DFT results

La$_{5}$AgAl$_{4}$ [P4/mmm]; r2SCAN; V$_{zz}$ at the Ag nucleus: -3.01 ×10²¹ V/m²; Ag-site field-gradient asymmetry parameter: 0.00
Zr$_{2}$Co$_{6}$C [Fm-3m]; r2SCAN; V$_{zz}$ at the Zr nucleus: 0.00 ×10²¹ V/m²; V$_{zz}$ at the Co nucleus: 1.02 ×10²¹ V/m²; Co-site field-gradient asymmetry parameter: 0.00; magnitude of C$_{Q}$(Co): 10.3 MHz; Co NQR frequency ν$_{NQR}$ (highest line): 2.21 MHz; V$_{zz}$ at the C nucleus: 0.00 ×10²¹ V/m²
Rb11O5Br [C2/m]; r²SCAN+rVV10; V$_{zz}$ at the Br nucleus: 6.67 ×10²¹ V/m²; Br-site field-gradient asymmetry parameter: 0.58; magnitude of C$_{Q}$(Br): 49.8 MHz; Br NQR frequency ν$_{NQR}$ (highest line): 26.2 MHz
LaRh$_{2}$IrAl$_{4}$ [R-3m]; r2SCAN; V$_{zz}$ at the La nucleus: 1.36 ×10²¹ V/m²; La-site field-gradient asymmetry parameter: 0.00; magnitude of C$_{Q}$(La): 6.78 MHz; La NQR frequency ν$_{NQR}$ (highest line): 1.45 MHz; V$_{zz}$ at the Rh nucleus: -2.35 ×10²¹ V/m²; Rh-site field-gradient asymmetry parameter: 0.00
NiRhSi [P4/nmm]; r2SCAN; V$_{zz}$ at the Ni nucleus: 2.12 ×10²¹ V/m²; Ni-site field-gradient asymmetry parameter: 0.00; magnitude of C$_{Q}$(Ni): 8.30 MHz; Ni NQR frequency ν$_{NQR}$ (highest line): 4.15 MHz; V$_{zz}$ at the Rh nucleus: -5.45 ×10²¹ V/m²; Rh-site field-gradient asymmetry parameter: 0.00
La$_{2}$Pd$_{6}$Ge$_{3}$ [P-62m]; r2SCAN; V$_{zz}$ at the La nucleus: 0.96 ×10²¹ V/m²; La-site field-gradient asymmetry parameter: 0.00; magnitude of C$_{Q}$(La): 4.77 MHz; La NQR frequency ν$_{NQR}$ (highest line): 1.02 MHz; V$_{zz}$ at the Ge nucleus: -1.85 ×10²¹ V/m²; Ge-site field-gradient asymmetry parameter: 0.28
Ca$_{2}$MgAl [P4/mmm]; r2SCAN; V$_{zz}$ at the Ca nucleus: -0.92 ×10²¹ V/m²; Ca-site field-gradient asymmetry parameter: 0.65; magnitude of C$_{Q}$(Ca): 0.904 MHz; Ca NQR frequency ν$_{NQR}$ (highest line): 0.185 MHz; V$_{zz}$ at the Mg nucleus: -0.86 ×10²¹ V/m²; Mg-site field-gradient asymmetry parameter: 0.00
mercurous nitrite [P2$_{1}$/c]; r²SCAN+rVV10; V$_{zz}$ at the N nucleus: -11.5 ×10²¹ V/m²; N-site field-gradient asymmetry parameter: 0.31; magnitude of C$_{Q}$(N): 5.70 MHz; N NQR frequency ν$_{NQR}$ (highest line): 4.71 MHz